{"formula": "bixbyite scandium(III) oxide", "case": "Mg interstitial defect (Mg_i)", "xc": "DD-RSH-CAM", "remark": "a lower state may be missing; the carriers may be the host's own; this method missed its lab check on levels", "emission width at 300 K (hole capture at charge +1) [eV]": 0.69}
{"formula": "InGaZnO4 in the amorphous phase", "case": "O atom (bonded to 1 In, 1 Ga and 1 Zn at 1.81 to 2.21 Å), melt-quench model no. 4, without defects", "xc": "LAK on r2SCAN geometries", "remark": "such values missed their lab check; a learned potential made the glass", "quadrupole coupling C_Q of ¹⁷O [MHz]": 4.03}
{"formula": "amorphous ternary oxide containing indium and gallium in a mole ratio of 1 to 5", "case": "O atom (neighbours Ga at 1.82 Å (which has 3 O), In at 2.11 Å (5 O), Ga at 2.21 Å (5 O); 2.68 Å from the defect) at an O vacancy (charge +1; the missing O was bonded to 4 Ga; nearest metals Ga at 1.9 Å, Ga at 2.1 Å, Ga at 2.4 Å, Ga at 2.4 Å and Ga at 3.2 Å)", "xc": "HSE06 on r2SCAN geometries", "remark": "a learned potential made the glass; this form is never the stable one in HSE06", "net s spin on the atom (in its PAW sphere) [electrons]": 0.008, "net p spin on the atom (in its PAW sphere) [electrons]": 0.068}
{"formula": "TiO2 in the rutile structure with Al on 1 of the Ti sites and F on 1 of the O sites in 8 formula units", "case": "lowest-energy configuration found, relaxed to zero stress, space group Cm", "xc": "r2SCAN+rVV10", "remark": "not checked against measurements", "mean bond length of Al [Å]": 1.902, "shortest bond of Al [Å]": 1.882, "effective coordination number of Al": 6, "largest displacement of Al from its ideal site [Å]": 0.03, "mean bond length of Ti [Å]": 1.940, "shortest bond of Ti [Å]": 1.793}
{"formula": "BaNi2Al9", "sg": "P6/mmm", "case": "r2SCAN structure", "xc": "r²SCAN", "ballistic conductance per area (across the (0001) plane) [×10¹⁵ S/m²]": 0.432, "ballistic conductance per area (across the (10-10) plane) [×10¹⁵ S/m²]": 0.379, "ballistic conductance per area (across the (11-20) plane) [×10¹⁵ S/m²]": 0.380, "ballistic conductance per area (across the (10-11) plane) [×10¹⁵ S/m²]": 0.425}
{"formula": "the reaction CH3NH* → CH2NH* + H* on Ni(111)", "xc": "harmonic transition-state theory on RPBE//rev-vdW-DF2", "log10 of the forward rate constant in s⁻¹ (200 °C)": 4.7, "log10 of the forward rate constant in s⁻¹ (300 °C)": 6.1, "log10 of the forward rate constant in s⁻¹ (400 °C)": 7.1, "log10 of the backward rate constant in s⁻¹ (300 °C, per site at unit coverages)": 8.3}
{"formula": "fluorine incorporated in place of oxygen in an amorphous oxide of In, Ga and Zn in the atomic ratio 1:3:6", "case": "charge -1, as a fluoride ion, with two electrons trapped near it, with F bonded to Zn at 1.92 Å, Zn at 2.03 Å", "xc": "r²SCAN", "remark": "a learned potential made the glass; in a larger cell the conduction band may take its electrons; the ion has left its site, so it's more like an interstitial near a neutral vacancy", "highest harmonic wavenumber of the defect's atoms, with the host held [cm-1]": 399, "Bader charge of that F [e]": -0.79}
{"formula": "heavily arsenic-doped 3C-SiC (F-43m, doping concentration 1.5×10²¹ cm⁻³, 3.12% Si-site substitution)", "case": "neutral dopants in a periodic supercell, undoped r2SCAN lattice parameters, without SOC", "xc": "HSE06 on r2SCAN geometries", "remark": "not checked against measurements", "Fermi level above the conduction band edge (undoped host with as many electrons in jellium) [eV]": 0.668}
{"formula": "dissociation of adsorbed Al(C2H5)3 into adsorbed Al(C2H5)2 and C2H5 on Al-terminated θ-CuAl2(001) with 4.1 preadsorbed C2H5 per nm²", "case": "supercell area of 1.46 nm²", "xc": "harmonic transition-state theory on RPBE//rev-vdW-DF2", "remark": "the surface itself rearranges; the layer rearranges into a higher form than its reference, and a lower one may exist; getting through the layer probably has a higher barrier; may be too fast, as any rise to the separated fragments isn't counted; the reactant is unbound in this method, so this means little", "log10 of the forward rate constant in s⁻¹ (200 °C)": -4.9, "log10 of the forward rate constant in s⁻¹ (300 °C)": -2.2, "log10 of the forward rate constant in s⁻¹ (400 °C)": -0.3}
{"formula": "O vacancy near the amorphous SiO2/amorphous InGaZnO4 interface", "case": "6.4 Å from interface 1 in a-InGaZnO4, coordinated by 1 Ga, 1 In and 1 Zn", "xc": "HISS", "remark": "one site in one model; the glass itself may hold the carrier; a nearby site is lower; a lower state of another sort isn't counted; a lower structure may be missing; the same calculation in HSE06 missed its lab check", "transition level above valence band of amorphous InGaZnO4 (+2/0) [eV]": 3.24}
{"formula": "alpha-aluminium oxide", "case": "F dopant on an O site adjacent to a F dopant on an O site (FO–FO), charge 0, atom: F with 2 Al at 1.74 to 1.82 Å, part of the defect", "xc": "PBEsol ΔSCF on r2SCAN geometries", "remark": "such values missed their lab check, which had only other elements", "core-level F 1s binding-energy shift (relative to F on O's site at charge +1) [eV]": -1.96}
{"formula": "amorphous In-Zn oxide (In:Zn = 1:1)", "case": "Zn atom (bonded to 4 O at 1.94 to 2.09 Å) (the higher in coupling of 2 such), defect-free, quenched sample 1", "xc": "HSE06 on r2SCAN geometries", "remark": "such values missed their lab check; a learned potential made the glass", "quadrupole coupling C_Q of ⁶⁷Zn [MHz]": 27.4}
{"formula": "Yb-doped, O-deficient tetragonal HfO2 (P42/nmc) with Yb on 12.5% of cation sites and compensating vacancies on 3.12% of O sites", "case": "0 GPa, Hf28Yb4O62 quasirandom supercell, single configuration", "xc": "DFT-LDA", "remark": "not checked against measurements; the tetragonal cell is distorted, and is tetragonal only on average; the cell is held, and may deform if free; nearer to cubic than to tetragonal", "mean optical permittivity": 5.07}
{"formula": "H2SO5-induced Si–C bond oxidation in aqueous medium for a cluster mimicking low-k SiOC:H (Si(OSiH3)3-CH3)", "case": "3 further explicit waters, etchant at 1 mol/L, its parts already together, an alternative to the lowest path found, one-step oxidation", "xc": "ωB97M-V/SMD//B3LYP-D4", "remark": "this method missed its lab check; probably too high, as this functional overestimates saddles with a long O-O bond", "Gibbs energy barrier at 25 °C (largest rise from the reactants or any minimum reached first) [kJ/mol]": 188.9}
{"formula": "a-SiO2 with 4.1 surface OH sites per nm²", "case": "band of the antisymmetric C-H stretch of CH3 bonded to Si (6 modes per cell) at the reacting site after the step O-H* + SiMe3Cl → O-SiMe3* + HCl, 1.5 nm² surface cell", "xc": "r2SCAN+rVV10", "remark": "such values missed their lab check in r2SCAN+rVV10; one small patch, and a learned potential made the glass; the product may have lower forms", "harmonic wavenumber (intensity-weighted mean) [cm-1]": 3096, "anharmonic wavenumber (Morse estimate) [cm-1]": 2969, "harmonic wavenumber with D in place of H [cm-1]": 2289}
{"formula": "W(110) surface carrying 14.2 adsorbed hydrogen atoms per nm², with no termination before adsorption", "case": "0.85 nm² supercell", "xc": "r2SCAN+rVV10", "remark": "from a provisional projection", "mean ICOHP of the intact back bonds to W before the modification (surface W bonded to 3 H of the added atoms) [eV]": -2.60, "mean ICOHP of the intact back bonds to W after the modification (surface W bonded to 3 H of the added atoms) [eV]": -2.33}
{"formula": "polar orthorhombic (Pca21) ZrO2", "case": "(111) film at +2% biaxial strain, lowest unconstrained path found for polarization reversal in 32 formula units", "xc": "r2SCAN+rVV10", "remark": "not checked against measurements", "switching barrier [meV per formula unit]": 26.0}
{"formula": "4H-SiC", "sg": "P63mc", "case": "interstitial C, 4H polytype, charge 0, Cs symmetry, local vibrational mode: the 4th highest of 4, in a phonon gap", "xc": "r²SCAN", "remark": "the ground state's spin is unsure", "share of the mode's kinetic energy (on the defect's C)": 0.17, "share of the mode's kinetic energy (on a C 1.36 Å from the defect's C)": 0.15, "share of the mode's kinetic energy (on a Si 1.77 Å from the defect's C, the higher in share of 2 such)": 0.13, "share of the mode's kinetic energy (on a Si 1.77 Å from the defect's C, the lower in share of 2 such)": 0.13, "share of the mode's kinetic energy (on a nearby Si, the higher in share of 2 such)": 0.10, "share of the mode's kinetic energy (on a nearby Si, the lower in share of 2 such)": 0.09}
{"formula": "amorphous ternary oxide containing indium and zinc in a mole ratio of 1 to 2", "case": "O atom (bonded to 3 In and 1 Zn; 2.97 Å from the defect) at an O vacancy holding one H (charge +1; as H on metal; the missing O was bonded to 4 In; nearest metals In at 1.9 Å, In at 2.2 Å, In at 2.5 Å, Zn at 2.9 Å and In at 2.9 Å)", "xc": "r²SCAN", "remark": "such values missed their lab check; a learned potential made the glass", "quadrupole coupling C_Q of ¹⁷O [MHz]": 2.60, "field-gradient asymmetry η": 0.52}
{"formula": "Σ5 (310)[001] symmetric tilt grain boundary in CsCl-type RuAl", "xc": "LAK + Landauer transport", "remark": "the same calculation in r2SCAN missed its lab check on pure metals' clean boundaries", "specific resistance [fΩ m²]": 2.56, "mean electron reflection probability [%]": 76.9, "Landauer conductance per area [×10¹⁵ S/m²]": 0.3005}
{"formula": "gas-phase reaction [GaMe2F]2 → 2 GaMe2F", "xc": "PBE0-D3(BJ)", "dissociation enthalpy at 298 K [kJ/mol]": 152.1, "reaction entropy at 298 K and 1 bar [J/(mol K)]": 193}
{"formula": "the Σ31 (51-60)[0001] symmetric tilt grain boundary in hcp Ru", "xc": "r²SCAN", "remark": "a lower structure may exist", "shortest Ru-Ru distance [Å]": 2.38}
{"formula": "[PtCl2(OH)4]2- in aqueous media", "case": "octahedral structure, 2S + 1 = 1", "xc": "B3LYP-D4/C-PCM with no outer waters", "bond length from Pt to Cl [Å]": 2.387, "shortest bond length from Pt to hydroxide [Å]": 2.011, "longest bond length from Pt to hydroxide [Å]": 2.033}
{"formula": "gaseous CHF2CF2CH2F", "case": "name: 1,1,2,2,3-pentafluoropropane", "xc": "binary-encounter-Bethe (BEB) theory on Hartree-Fock orbitals with an ωB97M-V threshold", "remark": "not checked against measurements; its ionization threshold is unsure", "electron energy at the peak of the ionization cross section [eV]": 116}
{"formula": "Al(CH3)3Cl* dissociation into Al(CH3)2Cl* and CH3* on the Al/Rh-terminated RhAl(110) surface", "xc": "RPBE//rev-vdW-DF2", "remark": "a pose with a barely broken bond is lower", "activation barrier from the adsorbed reactant [eV]": 0.06}
{"formula": "aqueous cleavage of the Si-Cl bond of Si(OSiH3)2(OH)-Cl (a cluster model of SiO2 with leftover Cl) by HF", "case": "3 added explicit waters, c(etchant) = 1 mol/L, direct no-adduct path instead of the lowest path located", "xc": "r2SCAN-D4/SMD//B3LYP-D4", "remark": "this method missed its lab check", "Gibbs energy barrier at 25 °C (largest rise from the reactants or any minimum reached first) [kJ/mol]": 44.3}
{"formula": "the gas-phase dissociative ionization e⁻ + HNiPr2 → (CH3)2CHNHCH(CH2)CH3 + H⁺ + 2 e⁻", "case": "parent molecule: diisopropylamine", "xc": "ωB97M-V//ωB97X-D3(BJ)", "thermochemical threshold energy at 0 K [eV]": 17.76}
{"formula": "amorphous In-Ga-Zn oxide (In:Ga:Zn = 3:2:1)", "case": "11 non-hydroxyl O atoms (those within 4 Å of the defect) at interstitial H (charge -1; as a hydroxyl; nearest metals Zn at 2.3 Å, In at 2.5 Å, Ga at 2.6 Å, In at 2.8 Å and In at 3.4 Å)", "xc": "r²SCAN", "remark": "not checked against measurements; a learned potential made the glass; it may ionize in a larger cell; metals trap two of the electrons, and in HSE06 such forms are almost never as stable as charge +1; without the cell's charged background, about 0.2 eV higher per unit of positive charge", "mean initial-state O 1s binding-energy shift (relative to the same atoms without the defect) [eV]": 0.05}
{"formula": "bilayer of MoSSe (S-Mo-Se from the bottom) on MoSSe (Se-Mo-S from the bottom) midway between AbA BcB and AbA CaC stacking", "case": "stacking sequence read from the bottom up, capital letters denote anions", "xc": "optB86b-vdW", "remark": "not checked against measurements; sensitive to the choice of valence shells", "energy relative to AbA BcB stacking [meV per unit cell]": 16.88, "interlayer spacing between the facing atomic planes [Å]": 3.112}
{"formula": "rhodium thermal ALD on Rh(111), metal precursor [RhCl(CO)2]2, co-reactant HCOOH", "case": "doses: 10 Pa for 2 s then 100 Pa for 10 s, with 5 s purges", "xc": "a mean-field microkinetic model on optB88-vdW//rev-vdW-DF2 (worse than guessing on published processes)", "remark": "this model missed its lab check; the model has no sink for the precursor's carbon, so any that stays limits growth; unlimited, CVD-like growth from an endless supply of gas", "net Rh growth per cycle (300 °C) [atoms/nm²]": 10, "net Rh growth per cycle (400 °C) [atoms/nm²]": 200}
{"formula": "NH2/NH-terminated β-Si3N4(0001) with 6.0 NH2 nm⁻² and 6.0 NH nm⁻²", "case": "O atom (bonded to C and Ti; accepting an H bond from N; one of 4 alike) of intact adsorbed Ti(OiPr)4, adsorbed at a surface density of 0.67 × 10¹⁴ per cm²", "xc": "HSE06 ΔSCF on r2SCAN+rVV10 geometries", "remark": "its lab check passed, but had no case like this", "core-level O 1s binding energy (from the vacuum level of the adsorbate-free surface, calibrated to one measured line) [eV]": 534.83}
{"formula": "Cu(110) surface carrying 22.3 adsorbed oxygen atoms per nm², with no termination before adsorption", "case": "reaction 1/2 O2(g) → O(surface), 0.72 nm² supercell", "xc": "rev-vdW-DF2//r2SCAN+rVV10", "remark": "r2SCAN+rVV10 missed its lab check; a rebuilt layer, which a real surface needn't reach; r2SCAN+rVV10's magnetism here may be an artefact", "mean reaction energy (from zero up to this coverage) [eV]": -1.45, "mean reaction energy (from 16.7 per nm² up to this coverage) [eV]": -1.31}